Calculated properties

- AlSb(110)–ScCu2Ga interface: r2SCAN with HSE06 band edges (remark: this method failed its lab check) φBn 0.46 eV, φBp 1.11 eV
- Fm-3m GeTe(110) on P2/c InNbO4(110): r2SCAN+rVV10 work of separation (WoS) 0.75 J/m², shortest interatomic distance across the interface 1.84 Å, interfacial dipole 0.47 eV
- monolayer PtS2 on Ta(111): r2SCAN+rVV10 with HSE06 band edges (remark: the sheet didn't stay whole; this method failed a lab check: a barrier's change between two contacts, against spectra) φBn 2.064 eV, φBp 0.587 eV
- Ru2Si on Si(001), with segregated Hf: DFT (r2SCAN) interface energy per unit area -0.50 J/m²